First-principles data

Compound; Space group; Method; Bulk modulus [GPa]
TiP2S6; R3; rVV10; 23
ZnNb3; Pm-3n; HSE06; 172
Y2AgSn; P4/mmm; HSE06; 66
Cd2KRbCl4Br2; I4/mmm; LDA; 37